Calculated properties

r2SCAN gives the $\mathrm{Fe_{i}}$ defect in monoclinic hafnium oxide [No. 14] (q = +3, 3 unpaired spins) a Fe–O distance (5th to 6th nearest O atoms) of 2.58 angstrom and a bond-stretching force constant k between Fe and its 5th through 6th closest O atoms of -1.1 eV/Å².

HSE06 predicts that Fe on Sn's site in rutile SnO2 [P42/mnm] (charge +1, 3 unpaired electrons) has an iron–oxygen distance for the 4 closest oxygen neighbors of 1.90 angstrom, a force constant k of the Fe–O stretch (4 nearest O atoms) of 3.8 eV/Å², a Fe–O distance (5th to 6th nearest O atoms) of 1.93 angstrom and a bond-stretching force constant k between Fe and its 5th through 6th closest O atoms of 2.0 eV/Å².